DFT results

gaseous TaCl4(dmp)⁻, doublet, anion of: tetrachloro(3-dimethylaminopropyl)tantalum by ωB97X-D3(BJ) => shortest distance from the central tantalum atom to a ligand chlorine atom 2.365 Å, max. central atom-ligand distance d(Ta-Cl) 2.440 Å, central atom–ligand distance d(Ta–C) 2.208 Å, Ta–N interatomic distance 2.442 Å, narrowest C–Ta–Cl angle 86 degrees, largest angle subtended at Ta by C and Cl 157 degrees
gaseous NiCl2(OH2), name: aquadichloronickel by binary-encounter-Bethe (BEB) theory on Hartree-Fock orbitals with an ωB97M-V threshold (remark: not checked against measurements; Hartree-Fock's electronic state may differ from DFT's) => total electron ionization cross section at 100 eV 11.0 Å², total electron ionization cross section at 200 eV 9.06 Å², total electron ionization cross section at 500 eV 5.60 Å², total electron ionization cross section at 1000 eV 3.49 Å²
the aqueous conversion of [CoF(H2O)5]²⁺ (octahedral, singlet) to [CoF(H2O)5]²⁺ (octahedral, quintet) by LC-ωPBE-D3(BJ)/SMD//B3LYP-D4 with no outer waters (remark: not checked against measurements) => ΔG° at 25 °C 13.5 kJ/mol
beta-silicon nitride, O interstitial defect, charge -1, spin 1/2, about Cs symmetry, nucleus: N with 3 Si at 1.72 to 1.79 Å, 2.18 Å from the atom with the most spin by HSE06 (remark: this charge is never the stable one) => nitrogen-14 hyperfine interaction tensor eigenvalue closest to zero -0.04 MHz, intermediate-magnitude principal value of the ¹⁴N hyperfine tensor 0.09 MHz, largest-magnitude principal value of the ¹⁴N hyperfine tensor 32.5 MHz, core spin-polarisation contribution to the ¹⁴N Fermi contact term -10.7 MHz
an isolated pair of neutral Ca and Pt atoms, lowest electronic state found, spin-unrestricted by scalar-relativistic r2SCAN => N_α − N_β at R = 1.3 Å 0.00, N_α − N_β at R = 1.4 Å 0.00, N_α − N_β at R = 1.5 Å 0.00, N_α − N_β at R = 1.6 Å 0.00, N_α − N_β at R = 1.8 Å 0.00, N_α − N_β at R = 2 Å 0.00
gas-phase reaction AgCp + H2O → Ag(OH) + CpH by ωB97M(2)//PBE0-D3(BJ) (remark: not checked against measurements; the saddle lies below the separated products; the barrier from the reactants' complex may be much higher) => enthalpy of activation, ΔH‡, at T = 298 K for a single step, with separated reactants as the zero of enthalpy 12.4 kJ/mol
ordered Hf0.5Zr0.5O2 (space group P2_1), Zr-site Si, ordered phase of the alloy by G0W0 from r2SCAN + r2SCAN relaxation energies (remark: a charge may not be stable; the host's gap may be too narrow; not converged with the cell's size; not checked against measurements) => (2-/-) charge transition level above the VBM 5.08 eV
Si–Sn bond cleavage in SiH2(OH)-SnH3 (a cluster model of SiGeSn) by OH⁻ in aqueous solution, microsolvated by 3 extra waters, 1 mol/L etchant, associative route by PBE0-D3(BJ)/SMD//B3LYP-D4 (remark: this method missed its lab check; the change with temperature is unreliable) => decadic logarithm of the Eyring–Polanyi rate per bond in s⁻¹ at 80 °C with etchant at 1 mol dm⁻³ 4.0